First-principles data

1. Ge3Si5 (space group Cm): r²SCAN (remark: doubtful: it includes the strain energy of another functional's geometry) enthalpy of formation 0.13 eV/atom
2. NbMoSe4 (niobium molybdenum selenide) (space group Cm): r2SCAN+rVV10 (remark: doubtful: it includes the strain energy of another functional's geometry) enthalpy of formation -0.85 eV/atom
3. GaAl2Sb3 (space group Imm2): SevenNet-0+D3(BJ) (machine-learned potential) enthalpy of formation -0.10 eV/atom
4. RuPd4AlI2 (ruthenium palladium aluminum iodide) (space group I4/mmm): rev-vdW-DF2 (remark: doubtful: it includes the strain energy of another functional's geometry) enthalpy of formation -0.33 eV/atom
5. AlIn2GaN4 (space group Cm): revPBE+D3(BJ) (remark: doubtful: it includes the strain energy of another functional's geometry) enthalpy of formation -0.37 eV/atom
6. CdZnW2O8 (space group P2): GGA-PBEsol enthalpy of formation -1.94 eV/atom
7. RuCoSi2 (ruthenium cobalt silicide) (space group P21): GGA-PBEsol enthalpy of formation -0.64 eV/atom
8. In3Al3As5Sb (space group Cm): LDA (remark: doubtful: it includes the strain energy of another functional's geometry) enthalpy of formation -0.28 eV/atom